First-principles data

amorphous SiO2 dried to 1.4 free OH per nm², with strained Si atoms exposed, Mo(CO)6 adsorbed, lateral cell area: 1.45 nm² / transition-state theory on ωB97M-V//r²SCAN+rVV10 (remark: not checked against measurements; one patch of a glass that a learned potential made; the slab has a lower form) / Arrhenius activation energy of molecular desorption (250 °C): 0.60 eV / log10 of the rate constant of molecular desorption in s⁻¹ (150 °C): 10.1 / log10 of the rate constant of molecular desorption in s⁻¹ (250 °C): 11.5 / log10 of the rate constant of molecular desorption in s⁻¹ (350 °C): 12.4 / log10 of the rate constant of molecular desorption in s⁻¹ (450 °C): 13.0